Simulation summary

| Crystal | Symmetry | System | Functional | Remark | Result |
|---|---|---|---|---|---|
| K3ReC4N4O2 | P-1 | neutral N-on-C antisite defect (site 1 of 2), 28-site supercell | HSE | - | average nearest-neighbor outward relaxation at the defect site -0.088 Å; greatest distance moved by any host atom 0.161 Å |
| Ta6Nb5 | C2/m | - | PET-OMAD-S (machine-learned potential) | - | bulk modulus B 162 GPa |
| Y2Ni4CuAs3 | P-4m2 | neutral Y self-interstitial, 30-atom simulation cell, with respect to the elemental phases | r2SCAN+rVV10 | - | formation enthalpy 3.51 eV |
| Sr2Pd4CuSi3 | P-4m2 | - | HSE | - | density of electronic states g(E) within roughly 0.4 eV on either side of the Fermi level 0.422 states/eV per atom |
| TiCu3Zn4 | P4/mmm | Pd substitutional on Cu (site 3 of 3), 1 out of 12 | BEEF-vdW | - | density of electronic states g(E) within roughly 0.4 eV on either side of the Fermi level 0.525 states/eV per atom |
| Au3Cu | P63/mmc | (10-11) surface, 10.1 Å film | WC | - | density of electronic states g(E) within roughly 0.2 eV on either side of the Fermi level 0.291 states/eV per atom |
| SrWO4 | - | slab cut parallel to the (010) plane, ~12 Å thick, indexed on the ordered crystal's axes, outermost O replaced by S | HSE | - | electron affinity χ 4.05 eV |
| Cs2NaScH6 | Fm-3m | - | PET-MAD-S 1.6 (machine-learned potential) | without LO-TO splitting | highest-frequency Γ mode without LO–TO splitting 1319 cm^-1 |
| In2GaN3 | C222_1 | neutral Ga self-interstitial, 24-atom simulation cell, with respect to the elemental phases | GGA-PBEsol | - | formation enthalpy 5.44 eV |
| Ge3Pb5 | Fmm2 | - | SevenNet-l3i5 (machine-learned potential) | doubtful: it relaxed to a cell whose proportions differ from the given one's by over 8% | average volume per atom 35.5 Å³ per atom |
| Y5Ge4 | C2/m | - | r²SCAN | - | mass per unit volume 5.694 g/cm^3; mean NN distance 2.832 Å; lattice parameter a 10.85 Å; length of lattice vector b 4.310 Å; c-axis lattice parameter 9.882 Å; β (conventional cell) 111.9 degrees |
| SnS2 | R-3m | B substitutional on Sn (site 1 of 2), 1 out of 12 | r2SCAN+rVV10 | - | average distance from the dopant site to its 6 nearest neighbors 2.330 Å; volume change per atom -0.828 % |
| NaLi2AcP2 | P-3m1 | - | PET-OMat-S (machine-learned potential) | - | Hill shear modulus 39.84 GPa; Young's modulus E in the Hill approximation 93.69 GPa; elastic tensor component C11 105.8 GPa; elastic tensor component C12 23.74 GPa; elastic tensor component C13 23.01 GPa; elastic tensor component C33 84.63 GPa |
| FeAlF6 | P-31c | neutral missing Al atom, 48-atom simulation cell, with respect to the elemental phases | r2SCAN+rVV10 | doubtful: it includes the strain energy of another functional's geometry | formation enthalpy 15.96 eV |
| RbVN2 | Fd-3m | P substitutional on N, 1 out of 16 | HSE | doubtful: the cell's symmetry or starting geometry may have kept it from a lower structure | ΔE_sub 1.51 eV |
| LiYPo2 | R-3m | neutral missing Li atom, 28-atom simulation cell, with respect to the elemental phases | r²SCAN | doubtful | formation enthalpy 1.94 eV |
| Ti5Te4 | I4/m | Hf substitutional on Ti (7-fold site), 1 out of 15 | HSE12 | - | density of electronic states g(E) within roughly 0.4 eV on either side of the Fermi level 0.519 states/eV per atom |
| La4AgGa | P4/mcc | Hf substitutional on La, 1 out of 16 | HSE | - | ΔE_sub 0.94 eV |
| Chevrel-phase LaMo6Se8 | - | - | DFT-LDA | - | density of electronic states g(E) within roughly 0.4 eV on either side of the Fermi level 0.343 states/eV per atom |
| LaNiAgSi2 | P4/nmm | - | PET-OMat-S (machine-learned potential) | - | softest optical mode frequency at q = 0 (negative if unstable) 90.06 cm^-1 |
| Cu2MgTiSTe3 | Cm | - | PET-OMat-S (machine-learned potential) | - | average volume per atom 26.5 Å³ per atom |
| ScHCl | R-3m | Lu substituting for Sc, 1 in 8 | r2SCAN+D3(BJ) | - | lattice parameter a 3.487 Å; c-axis lattice parameter 26.40 Å; average distance from the dopant site to its 4 nearest neighbors 2.107 Å; volume change per atom 1.422 % |
| SrCaU2O8 | P2/m | - | GGA-PBEsol | doubtful | directionally averaged hole effective mass (harmonic mean) 2.177 m_e |
| Ti3NbC2N2 | R3m | - | r²SCAN | - | lattice parameter a 3.060 Å; c-axis lattice parameter 29.96 Å; mass per unit volume 5.917 g/cm^3; mean NN distance 2.143 Å; shortest interatomic distance d_min 2.118 Å |
| ScIn2S4 | Imma | neutral missing S atom (next to 2 In and 2 Sc), 28-site supercell | GGA-PBEsol | - | density of electronic states g(E) within roughly 0.4 eV on either side of the Fermi level 0.311 states/eV per atom |
| Mg3La4Ge | P4/mmm | Pb substitutional on Mg (14-fold site), 1 out of 12 | HSE | - | ΔE_sub -1.25 eV |
| Ti3MoPt | Cmcm | - | GGA-PBEsol | without LO-TO splitting | highest-frequency Γ mode without LO–TO splitting 318 cm^-1 |
| TaCo2Ni | - | (0001) film, about 12 Å thick (on the ordered crystal's own axes), with Cu for the outermost Co | HSE | - | computed band-gap energy 0.00 eV |
| Mn3Fe2Pd2Ni3 | P4mm | Au substituting for Pd (next to 8 Fe and 4 Pd), 25% Au | r²SCAN | - | density of electronic states g(E) within roughly 0.4 eV on either side of the Fermi level 0.534 states/eV per atom; spin polarization near EF -50.34 %; total magnetization of the cell 41.7 Bohr magnetons; maximum site-projected spin moment 3.959 Bohr magnetons |
| YZrZn2 | P4/mmm | (110) surface, 9.6 Å slab | GGA-PBEsol | - | density of electronic states g(E) within roughly 0.2 eV on either side of the Fermi level 0.951 states/eV per atom |
| Cs4RhO4 | C2/m | - | HSE | - | computed largest spacing between adjacent energy levels near the Fermi level 2.389 eV; computed HOMO-LUMO gap 2.389 eV; maximum site-projected spin moment 1.534 Bohr magnetons |
| SrAu3In3 | Pmmn | neutral missing Au atom (7-fold site), 28-site supercell | SCAN+rVV10 | doubtful | density of electronic states g(E) within roughly 0.4 eV on either side of the Fermi level 0.383 states/eV per atom |